Computed values

At the HSE06 level, a •N=Si2 center near the Si3N4 interface with polar GaN surfaces (5.5 Å into the amorphous Si3N4 from interface 1, the Ga face, (0001), of GaN against Si3N4, total charge 0, reaction: N• + H2 → N-H + H) (remark: one path at one site in one model; an end point may not be fully relaxed; more than one step, with one saddle converged; not checked against measurements) shows an E_TS relative to neutral DB + H2(g) of 1.17 eV.
At the HISS level, a •N=Si2 center near the Si3N4 interface with polar Al0.25Ga0.75N surfaces (2.7 Å into the amorphous Si3N4 from interface 1, the metal face, (0001), of Al0.25Ga0.75N against Si3N4, total charge 0, reaction: N• + H2 → N-H + H) (remark: one path at one site in one model; the dangling bond's spin starts on another atom; the released atom ends up bonded, not free; more than one step, with one saddle converged; not checked against measurements) shows an E_TS relative to neutral DB + H2(g) of 1.21 eV.